DFT results

| Compound | Space group | System | Method | Mean hole mass in HSE06 [mₑ] |
|---|---|---|---|---|
| monoclinic Cl3GeTl | #7 | carriers: holes | HSE06 with spin-orbit coupling where it matters, averaged at 300 K, over all directions | 0.87 |